First-principles data

compound	space group	method	S-wave velocity of the polycrystalline material [km s⁻¹]	elastic-constant Debye temperature T_D [K]
Rh4CoGa5	P4/mmm	PBEsol	2.784	394.8
NbMo3W2CN5	Pm	PET-MAD-S 1.6 (machine-learned potential)	3.407	520.6
Ba4Mg4SiGe3	Pm	MACE-MPA-0 (machine-learned potential)	2.042	220.9
Ag6BiPSe8	F-43m	PET-OMAD-S (machine-learned potential)	1.323	150.9
Hf2Zr3Al	Amm2	PET-OMAD-S (machine-learned potential)	2.385	286.9
CoPd3Ni4	I4/mmm	PBEsol	2.945	427.3
Ni4Al2Si5Ge	P1	SevenNet-l3i5 (machine-learned potential)	2.880	405.9
Ca2Ag2Al3Ga3	C2	PET-MAD-S 1.6 (machine-learned potential)	2.711	331.1
Pd6MgIn	Cmmm	PET-OMAD-S (machine-learned potential)	2.095	282.9
Y2Sc8AlGaN12	Cm	PET-OMat-S+D3(BJ) (machine-learned potential)	5.154	756.7
Ti3Fe5RuSi2Ge	Cm	BEEF-vdW	4.269	614.4
Co8Li3ZnGe4	I4/mmm	PET-OMat-S (machine-learned potential)	2.997	437.8
Zr4Pt2NiPd	Pm	SevenNet-l3i5 (machine-learned potential)	1.587	201.5
La3Cu4AlIn3	R3m	PET-OMat-S (machine-learned potential)	1.774	209.7
SrFeRuO6	P312	r2SCAN	3.150	444.3
BaSr3Cu2O6	C2	MACE-MPA-0 (machine-learned potential)	3.032	401.8